DFT results

Formula, System, Functional, Remark, Result
H2O on bare C54-phase TiSi2(001), "not dissociated, surface concentration 0.64E14 cm-2", RPA@PBEsol//r2SCAN+rVV10, "not checked against measurements; the thin slab distorts; the surface is metastable, as it has a lower form", adsorption energy (negative if bound) -0.82 eV
gas-phase reaction NiCp2 → NiCp + Cp, -, a collision-limit estimate on ωB97M(2)//PBE0-D3(BJ) with Lindemann falloff, not checked against measurements, "log10 of an upper bound on the rate constant in s⁻¹ (300 °C, in 100 Pa of N2) -12.8"